Computed values

r²SCAN+rVV10 predicts that a freestanding (100)-oriented film of rocksalt AlN (Fm-3m, 8 cation layers thick) (double-sided adsorption, 2 H2O per side per (2×2) cell of 32 Å²) (remark: not checked against measurements) has an energy of the crystal that it was cut from relative to the bulk wurtzite (P63mc) phase of 289.1 meV per cation.
r²SCAN+rVV10 predicts that a free-standing (100) film of 8 cation layers cut from rock salt (Fm-3m) GaN (2×2 cell, with 3 H2O taken up on each face per 36 Å² cell) (remark: not checked against measurements) has an energy of the crystal that it was cut from relative to the bulk wurtzite (P63mc) phase of 867.8 meV per cation.